| compound | space group | system | theory | D(E) averaged from about 0.4 eV below to about 0.4 eV above EF [states/eV per atom] |
|---|---|---|---|---|
| MgAg6Bi | P-6m2 | Cd substituting for Ag (site 2 of 2), 1 in 18 | r2SCAN-L | 0.329 |